Simulation summary

r2SCAN+rVV10 predicts that CdIn6Br8 in R-3 has an electron DOS effective mass of 0.49 m₀, an effective density of states for electrons at T = 300 K of 8.5e+18 cm⁻³, an energy separation to the next conduction band of 0.76 eV, an effective hole mass of 2.1 m₀, a density-of-states mass m<sub>d</sub>* for holes of 6.8 m₀ and a valence-band effective DOS at 300 K of 4.4e+20 cm⁻³.

r2SCAN+U+rVV10 gives TlCaMnCl6 in P-3 an electron DOS effective mass of 2.6 m₀, an effective density of states for electrons at T = 300 K of 1.1e+20 cm⁻³, an energy offset of the next same-spin conduction band of 3.43 eV, an effective hole mass of 3.9 m₀, a density-of-states mass m<sub>d</sub>* for holes of 9.7 m₀ and a valence-band effective DOS at 300 K of 7.5e+20 cm⁻³.

r2SCAN+rVV10 predicts that RaOs2F12 in P-1 has an electron DOS effective mass of 26 m₀, an effective density of states for electrons at T = 300 K of 3.4e+21 cm⁻³, an energy offset of the next same-spin conduction band of 0.03 eV, a density-of-states mass m<sub>d</sub>* for holes of 24 m₀, a valence-band effective DOS at 300 K of 2.9e+21 cm⁻³ and an E(VB) − E(VB−1) in the spin channel of the valence-band maximum of 0.00 eV.

r2SCAN+U gives SrNi<sub>2</sub>P<sub>2</sub>O<sub>8</sub> in P-1, triclinic an electron DOS effective mass of 21 m₀, an effective density of states for electrons at T = 300 K of 2.4e+21 cm⁻³, an energy offset of the next same-spin conduction band of 0.04 eV, an effective hole mass of 26 m₀, a density-of-states mass m<sub>d</sub>* for holes of 12 m₀ and a valence-band effective DOS at 300 K of 1.1e+21 cm⁻³.

r2SCAN meta-GGA predicts that SrAgTlF<sub>6</sub> in P4<sub>2</sub>nm, tetragonal has an electron DOS effective mass of 0.64 m₀, an effective density of states for electrons at T = 300 K of 1.3e+19 cm⁻³, an energy separation to the next conduction band of 0.73 eV, an effective hole mass of 5.0 m₀, a density-of-states mass m<sub>d</sub>* for holes of 22 m₀ and a valence-band effective DOS at 300 K of 2.7e+21 cm⁻³.

r2SCAN meta-GGA gives Mg<sub>3</sub>IO<sub>6</sub> in R-3, rhombohedral an electron DOS effective mass of 1.5 m₀, an effective density of states for electrons at T = 300 K of 4.8e+19 cm⁻³, an energy separation to the next conduction band of 1.74 eV, an effective hole mass of 9.2 m₀, a density-of-states mass m<sub>d</sub>* for holes of 14 m₀ and a valence-band effective DOS at 300 K of 1.3e+21 cm⁻³.

r2SCAN+rVV10 gives CdZn2PBr3 in Pm an electron DOS effective mass of 0.25 m₀, an effective density of states for electrons at T = 300 K of 3.2e+18 cm⁻³, an energy separation to the next conduction band of 0.85 eV, an effective hole mass of 0.51 m₀, a density-of-states mass m<sub>d</sub>* for holes of 1.1 m₀ and a valence-band effective DOS at 300 K of 3e+19 cm⁻³.

r2SCAN meta-GGA predicts that Na2SiP2 in Ibam has an electron DOS effective mass of 1.1 m₀, an effective density of states for electrons at T = 300 K of 2.8e+19 cm⁻³, an energy separation to the next conduction band of 0.87 eV, an effective hole mass of 1.4 m₀, a density-of-states mass m<sub>d</sub>* for holes of 2.7 m₀ and a valence-band effective DOS at 300 K of 1.1e+20 cm⁻³.